DFT results

At the HSE06 level, Pt5 Ru1 [C2/m, #12] shows a theoretical Eg of 0.00 eV.
According to PBEsol+DMFT, Cu2MnGeS4 [I-4] has a theoretical Eg of 1.19 eV. In the lab, Cu2MnGeS4 (Pmn21) shows a band gap of 1.9 eV.
According to B3PW91, Li2BeSi [F-43m] has a theoretical Eg of 1.25 eV.
At the HSE12+SOC level, ordered Ba0.5Ca0.5I2 [Cmmm, #65] shows a theoretical Eg of 4.49 eV.